monoclinic HfO2 (space group P21/c), Re on Hf's site, net spin 0 μB at charge +3 and 1 μB at charge +2; HSE06 + one-dimensional multiphonon theory (remark: the host also self-traps holes; the repulsion is overstated; such values missed their lab check badly, and real capture can be far faster); hole trapping cross-section at 300 K, direct multiphonon mechanism, trap charge +2 before capture: 2.1e-23 cm²; hole trapping cross-section at 450 K, direct multiphonon mechanism, trap charge +2 before capture: 1.3e-22 cm²; direct multiphonon rate coefficient for hole capture at T = 300 K into the defect with initial charge q = +2: 1.4e-16 cm³/s; Ea of the hole-capture cross-section σp(T) around 300 K (initial charge state q = +2): 0.13 eV